Simulation summary

DFT-LDA run on ZrV2S4Se2 (P-3m1), -2.25% biaxial strain in the (0001) plane (remark: doubtful) finished: elastic strain energy = 9.046 meV/atom, mean in-plane normal stress in the tension-positive convention = -3.388 GPa